* CsAuF4 (space group #71): GGA-PBEsol V/N 19.1 Å³ per atom
* Li5VO5 (space group C2/m): vdW-DF2 formation energy from the elements -2.48 eV/atom
* MgCu2SnSe3Te (space group #8): r²SCAN (remark: without LO-TO splitting) maximum zone-center phonon frequency (no LO-TO splitting) 289 1/cm
* Sr2CuZn (space group #38), constrained to the Sr2IrZn lattice: HSE06 theoretical band gap 0.00 eV
* ZnGa2SiN4 (space group #121), constrained to the ZnIn2SiN4 lattice: GGA-PBEsol static relative permittivity 13.8
* CaPdH4 (space group #71): r²SCAN V/N 10.8 Å³ per atom
* PdPt3Ag (space group #15): r²SCAN minimum optical phonon frequency ω_min at the Γ point (imaginary modes negative) 63.27 1/cm
* LiZrRhPb (space group #216): MS2 V/N 17.1 Å³ per atom
* ordered SrSe0.8Te0.2 (space group #71), uniaxial strain ∥ [001]: +1.2%: r²SCAN0 theoretical minimum direct energy gap 3.851 eV
* ScFClI (space group #160): rVV10 (remark: doubtful) harmonic average of the effective mass of holes over crystal directions 0.574 m0
* VW2MoSi8 (space group #123): vdW-DF density of states N(E) averaged over approximately EF ± 0.4 eV 0.248 states/eV per atom
* VPd2Au (space group #123), +1.5% uniaxial deformation along [100], cell otherwise fixed: SevenNet-0 (machine-learned potential) minimum optical phonon frequency ω_min at the Γ point (imaginary modes negative) 71.37 1/cm